Formula & Symmetry & System & Theory & Remark & Computed band gap [eV] \\
\hline
Ta$_2$SnO$_6$ & C2/m & - & r2SCAN+rVV10 & - & 2.6 \\
BaAg2AlSe4 & I222 & (001) surface, 12.0 Å film & HSE06 hybrid DFT & - & 0.0 \\
NbSiSb & P4/nmm & (101) surface, 13.3 Å film & DFT-LDA & - & 0.0 \\
MoAs & P-6m2 & - & r2SCAN meta-GGA & - & 0.0 \\
In$_5$Ga$_3$Te$_4$Se$_4$ & Cm & - & DFT-LDA & - & 0.3 \\
La$_2$NiSb & Pnma & - & HSE12s & - & 0.0 \\
MgCd$_3$Se$_4$ & P$\bar{4}$3m & - & DD-r2SCANH & - & 2.5 \\
ScIn$_3$GaN$_5$ & Imm2 & (100)-oriented surface, 6.9 Å thick layer & vdW-DF2 & doubtful: the cells may differ in a second way, such as a distortion that only some of them made, so their differences needn't come from the stated change & 0.5 \\
Pt5Au & P4/mmm & - & HSE06 hybrid DFT & - & 0.0 \\
InGa2AlP4 & P3m1 & (11-20) surface, 7.8 Å film & r2SCAN meta-GGA & - & 2.1 \\
TiSn4S9Se & Cm & sheet, 2 layers & r2SCAN+D3(BJ) & - & 0.6 \\
WRuNiSi$_3$ & R3m & (11$\bar{2}$0)-oriented surface, 3.9 Å thick layer & DFT-LDA & - & 0.0 \\
BaMgAu$_2$Ga & I$\bar{4}$m2 & (100)-oriented surface, 4.4 Å thick layer & DFT (PBEsol) & - & 0.0 \\
Nb$_2$CN & Cmc2$_1$ & (110)-oriented surface, 12.4 Å thick layer & HSE06 hybrid DFT & - & 0.0 \\
Mg8Sb3AsN2 & Amm2 & - & r2SCAN meta-GGA & - & 0.0 \\
Ca$_2$Pd$_4$InSn & P$\bar{3}$m1 & (10$\bar{1}$0)-oriented surface, 11.8 Å thick layer & r2SCAN meta-GGA & - & 0.0 \\
Cs$_3$AuGe$_4$ & Pmmn & (100)-oriented surface, 17.8 Å thick layer & HISS & - & 0.8 \\
TaPtSe$_3$Te & Cm & 2D sheet, 4L & r2SCAN+D3(BJ) & - & 0.0 \\
ScSbTe & Pnma & - & HSE06 hybrid DFT & - & 0.3 \\
SnZnO2 & P-1 & (001) surface, 4.4 Å film & HISS & - & 3.5 \\
TaNb2 & - & (001) film, about 10 Å thick, with Ni for the outermost Nb & HSE06 hybrid DFT & - & 0.0 \\
TiAgAl3 & P3m1 & - & DFT (PBEsol) & - & 0.0 \\
CdHgSSe & Pmn2$_1$ & - & BEEF-vdW & doubtful: the gap is so narrow that the bands may be crossed or inverted & 0.1 \\
MgTaRh$_2$ & P4/mmm & (110)-oriented surface, 6.4 Å thick layer & HSE06 hybrid DFT & - & 0.0 \\